r2SCAN run on NaTaO3 in R-3 finished: D_calc = 6.52 g cm⁻³, signed distance to the hull of all other phases (positive above) = 28 meV per atom, energy of cohesion = 6.38 eV atom⁻¹; vs expt.: NaTaO3 (Pnma): density 7.127 g/cm³ (single crystal)
r2SCAN run on Ta3B2S2 in P-6m2 finished: D_calc = 11.65 g cm⁻³, signed distance to the hull of all other phases (positive above) = 266 meV per atom, energy of cohesion = 6.80 eV atom⁻¹, density of states at the Fermi level = 0.37 per eV per atom
r2SCAN run on K3NbSe4 in I-43m finished: D_calc = 3.36 g cm⁻³, energy of cohesion = 3.69 eV atom⁻¹
r2SCAN run on ScAl2Ge2 in P-3m1 finished: D_calc = 4.23 g cm⁻³, energy of cohesion = 4.17 eV atom⁻¹, density of states at the Fermi level = 0.356 per eV per atom